Simulation summary

In₄SeS₄ (#8) | r²SCAN+rVV10 | computed band gap: 0.78 eV
scandium orthoaluminate (#12) | DFT-r2SCAN | ρ: 3.55 g/cm^3 | formation energy with respect to competing phases: 31 meV atom⁻¹ | atomisation energy per atom: 6.77 eV/atom; vs experiment: ScAlO3 (perovskite, Pnma): density 4.28 g/cm³
V₂AlO₄ (#227), (100) slab | DFT-r2SCAN | γ_surf: 1.96 J m⁻²
Al₂MgTe₄ (#166), (0001) slab | r²SCAN+rVV10 | valence band maximum below the vacuum level: 4.66 eV